- Y₃Mg₇Pt₄ in No. 12: DFT-r2SCAN closest Mg–Pt contact distance 2.64 Å, closest Y–Pt contact distance 2.95 Å
- HfPtGe in Pnma: DFT-r2SCAN ε_1 at 633 nm 9.8, imaginary relative permittivity (2nk) at 633 nm 23
- La₈SiBi₅ in No. 82: r2SCAN+rVV10 number of electrons in occupied 6s states per Bi atom 1.6, occupied Bi 6s band center relative to the Fermi level -10.90 eV, number of electrons in occupied 6p states per Bi atom 3.6, occupied Bi 6p band center relative to the Fermi level -2.48 eV
- KCuRhBr₆ in No. 5: r2SCAN+U+rVV10 theoretical E_g 0.56 eV
- TaNSe in No. 166: r2SCAN+rVV10 average QTAIM atomic volume of Ta 10.7 Å3, average QTAIM atomic volume of N 11.3 Å3, average QTAIM atomic volume of Se 27.5 Å3
- Ca₂YIn in No. 99: DFT-r2SCAN elastic stiffness C11 55.2 GPa, elastic stiffness C12 6.4 GPa, elastic stiffness C13 25.5 GPa, elastic stiffness C33 36.6 GPa, elastic stiffness C44 26.9 GPa, elastic stiffness C66 20.1 GPa
- MnNiSi in No. 62: DFT-r2SCAN elastic stiffness C11 216 GPa, elastic stiffness C12 124 GPa, elastic stiffness C13 86.5 GPa, elastic stiffness C22 228 GPa, elastic stiffness C23 117 GPa, elastic stiffness C33 316 GPa
- KYbSiS₄ in No. 4: DFT-r2SCAN average QTAIM atomic volume of K 22.2 Å3, average QTAIM atomic volume of Yb 14.8 Å3, average QTAIM atomic volume of Si 5.3 Å3, average QTAIM atomic volume of S 32.5 Å3